With r2SCAN+rVV10, we obtain for C15H15N3O3S (P-1) a number of electrons in occupied 2p states per N atom of 4.0, a centre of gravity of the occupied N 2p states with respect to the top of the valence band of -4.49 eV, a number of electrons in occupied 3p states per S atom of 1.9 and a centre of gravity of the occupied S 3p states with respect to the top of the valence band of -7.15 eV.